First-principles data

Task: estimate the HSE06 + spin-orbit coupling result for holes in thallium zirconium sulfide (Tl2ZrS3) (P21/m).
Answer: Seebeck coefficient at 900 K (doping 1e+18 per cm³) 553 μV/K, Seebeck coefficient at 900 K (doping 1e+19 per cm³) 357 μV/K, Seebeck coefficient at 900 K (doping 1e+20 per cm³) 172 μV/K and Seebeck coefficient at 900 K (doping 1e+21 per cm³) 64 μV/K

Q: What does r²SCAN give for silver bismuth fluoride (Ag5BiF8) (I-4) (remark: signs depend on the cell's orientation)?
A: The second-harmonic coefficient (d31) is -1.13 pm/V and the second-harmonic coefficient (d14) is 0.20 pm/V.

Q: What does HSE give for zinc nickel platinum oxide (ZnNiPt2O6) (Cmmm)?
A: The electronic permittivity is 6.63, the refractive index is 2.57, the birefringence is 0.177, the reflectance below the gap is 0.194 and the electronic polarisability is 16.5 Å³ per formula unit.

Task: estimate the r2SCAN + spin-orbit coupling result for CB electrons in strontium yttrium aluminum sulfide (Sr2YAlS5) (Cmc21).
Answer: Seebeck coefficient at 900 K (doping 1e+18 per cm³) -579 μV/K, Seebeck coefficient at 900 K (doping 1e+19 per cm³) -381 μV/K, Seebeck coefficient at 900 K (doping 1e+20 per cm³) -193 μV/K and Seebeck coefficient at 900 K (doping 1e+21 per cm³) -50 μV/K

Q: What does r²SCAN give for rubidium gadolinium oxide (RbGdO2) (R-3m) (temperature: 300 K)?
A: The median speed (heat carriers along the worst direction) is 1.6 km/s and the median lifetime (heat carriers along the worst direction) is 12 ps.

Task: estimate the r²SCAN result for lanthanum gold oxide (LaAuO3) (P21/m) (temperature: 300 K).
Answer: median free path (heat carriers) 58 nm, median speed (heat carriers) 2.1 km/s and median lifetime (heat carriers) 25 ps

Task: estimate the r2SCAN + spin-orbit coupling result for holes in TiIrZnAl (F-43m) (remark: The undoped crystal's own electrons and holes change the coefficient by 10 μV/K or more up to 10¹⁹ per cm³ at 600 K and up to 10²⁰ at 900 K, and the second set's often at heavier doping and lower temperature too. Those values hang on the gap, and on giving electrons and holes the same relaxation time. HSE06 gives these bands a gap of 0.71 eV).
Answer: Seebeck coefficient at 900 K (doping 1e+18 per cm³) 76 μV/K, Seebeck coefficient at 900 K (doping 1e+19 per cm³) 105 μV/K, Seebeck coefficient at 900 K (doping 1e+20 per cm³) 278 μV/K and Seebeck coefficient at 900 K (doping 1e+21 per cm³) 230 μV/K

Q: What does r²SCAN give for SrPd(PO4)2 (C2/c)?
A: The mean phonon frequency (Sr) is 122 cm-1, the mean phonon frequency (Pd) is 270 cm-1, the mean phonon frequency (P) is 621 cm-1 and the mean phonon frequency (O) is 514 cm-1.

Task: estimate the r2SCAN+rVV10 result for TlGaTe2 (I4/mcm).
Answer: highest phonon frequency 227 cm-1, mean phonon frequency 96 cm-1, Debye temperature of the mean phonon frequency 185 K, widest phonon gap 28 cm-1, zero point energy 17.9 meV/atom and isochoric specific heat at 298 K 0.184 J/(g K)
When TlGaTe2 (I4/mcm) is measured, the Debye temperature is 155 K (TlSe type).

Q: What does r²SCAN give for niobium tungsten oxide (Nb12WO33) (C2)?
A: The refractive indices for light polarised (at θ = 71° from z and φ = 180° from x) is 2.240, the refractive indices for light polarised (along b) is 2.247 and the refractive indices for light polarised (at θ = 19° from z and φ = 0° from x) is 2.271.

Q: What does r²SCAN give for cristobalite-type BAsO4 (I-4)?
A: The rms displacement at 298 K (B, c) is 0.075 Å, the rms displacement at 298 K (B, perpendicular to c) is 0.075 Å, the rms displacement at 298 K (As, c) is 0.068 Å, the rms displacement at 298 K (As, perpendicular to c) is 0.066 Å, the rms displacement at 298 K (O, c) is 0.093 Å and the rms displacement at 298 K (O, perpendicular to c) is 0.083 Å.

Task: estimate the r²SCAN result for Tb2CuGe4O12 (P-1).
Answer: isochoric specific heat at 298 K 0.405 J/(g K)

Task: estimate the r2SCAN + spin-orbit coupling result for electrons in SiTe (Cmc21) (remark: The undoped crystal's own electrons and holes change the coefficient by 10 μV/K or more up to 10¹⁸ per cm³ at 600 K and up to 10¹⁹ at 900 K, and the second set's often at heavier doping and lower temperature too. Those values hang on the gap, and on giving electrons and holes the same relaxation time. r2SCAN usually makes a gap too narrow. HSE06 gives these bands a gap of 0.91 eV).
Answer: Seebeck coefficient at 600 K (doping 1e+18 per cm³) -479 μV/K, Seebeck coefficient at 600 K (doping 1e+19 per cm³) -313 μV/K, Seebeck coefficient at 600 K (doping 1e+20 per cm³) -134 μV/K and Seebeck coefficient at 600 K (doping 1e+21 per cm³) -60 μV/K

Q: What does r²SCAN give for BiNiIO6 (P-31c)?
A: The mean phonon frequency (Bi) is 91 cm-1, the mean phonon frequency (Ni) is 235 cm-1, the mean phonon frequency (I) is 270 cm-1 and the mean phonon frequency (O) is 428 cm-1.

Task: estimate the r²SCAN result for potassium vanadium sulfide (KV5S8) (Cm).
Answer: vibrational free energy (50 K) 43 meV/atom, vibrational free energy (100 K) 41 meV/atom, vibrational free energy (200 K) 29 meV/atom, vibrational free energy (298 K) 6 meV/atom, vibrational free energy (600 K) -103 meV/atom and vibrational free energy (1000 K) -306 meV/atom

Q: What does r²SCAN give for strontium gallium oxide (SrGa2O4) (P21) (remark: signs depend on the cell's orientation)?
A: The piezoelectric stress coefficient (e34) is 0.17 C/m² and the piezoelectric stress coefficient (e36) is -0.08 C/m².